Compound & Symmetry & System & Theory & Remark & Result \\
\hline
monoclinic HfO2 & P2_1/c, monoclinic & S–Ti complex (S_O–Ti_Hf), charge -2, spin 1, on the O site with 3 Hf at a mean 2.08 Å, about C1 symmetry, nucleus: Ti with 6 O at 2.16 to 2.31 Å and 1 S at 2.33 Å, part of the defect and with the most spin & DD-PBE0 on HSE06 geometries & not checked against measurements & quadrupole coupling eQVzz/h of ⁴⁷Ti -35.1 MHz \\
rutile TiO2 & P4_2/mnm, tetragonal & Al–H complex (Al_Ti–H_i), charge -1, spin 1/2, about C1 symmetry, nucleus: Ti with 6 O at 1.97 to 2.04 Å, with the most spin & DD-PBE0 on HSE06 geometries & not checked against measurements & quadrupole coupling eQVzz/h of ⁴⁷Ti 20.7 MHz \\
tetragonal SrTiO3 & I4/mcm & Ag on Ti's site, charge -1, spin 1, about C1 symmetry, nucleus: Ti with 6 O at 1.84 to 2.06 Å, 3.9 Å from the atom with the most spin, mean of 3 alike & HSE06 hybrid DFT & not checked against measurements; some of the distortion may be the host's own & quadrupole coupling eQVzz/h of ⁴⁷Ti -15.3 MHz; field-gradient asymmetry η 0.26 \\
MgO & - & Sc–Ti complex (Sc_Mg–Ti_Mg), charge 0, spin 3/2, about C2v symmetry, nucleus: Ti with 6 O at 2.17 to 2.23 Å, part of the defect and with the most spin & DD-PBE0 on HSE06 geometries & not checked against measurements; the sign means little, as η is near 1 & quadrupole coupling eQVzz/h of ⁴⁷Ti -22.5 MHz \\
4H-SiC & P63mc & Be on Si's site next to Ti on Si's site, 4H polytype, charge -1, spin 1/2, on the hexagonal site of Si and the quasi-cubic site of Si, about C1 symmetry, nucleus: Ti with 4 C at 1.95 to 2.06 Å, part of the defect, 4.42 Å from the atom with the most spin & r²SCAN on HSE06 geometries & not checked against measurements & quadrupole coupling eQVzz/h of ⁴⁷Ti 22.0 MHz \\